Calculated properties

When an N atom (bonded to 3 H, and to Si of the surface; donating 2 H bonds to N) of intact adsorbed NH3 on bare β-Si3N4(0001) (coverage 0.67 per nm²) is calculated with HSE06 ΔSCF on r2SCAN+rVV10 geometries (remark: its lab check passed, but had no case like this; the surface is metastable, as it has a lower form), the N 1s binding energy (referenced to the vacuum level of the adsorbate-free surface, calibrated to one measured line) is 406.37 eV and the binding energy offset of the nitrogen 1s photoemission peak from the substrate's own peak is 3.71 eV.
We ran HSE06 ΔSCF on r2SCAN+rVV10 geometries on an N atom (in C8H25N4Sn; bonded to H, 2 C and Sn) of reacted Sn(NMe2)4 (turned into C8H25N4Sn (with H from the slab, on O)) on amorphous SiO2 with 4.1 OH per nm² (coverage 0.69 per nm²) (remark: its lab check passed, but had no case like this; one small patch, and a learned potential made the glass; the surface is metastable, as it has a lower form; other products may be lower) and found that its N 1s binding energy (referenced to the vacuum level of the adsorbate-free surface, calibrated to one measured line) is 405.93 eV.